Simulation summary

Calculations on the (100) surface of CaCu2O3 (Pmmn) (8.1 Å film) with HSE06 (remark: doubtful: this k-mesh is coarse for a metal) yield an E_vac − E_VBM of 4.7 eV.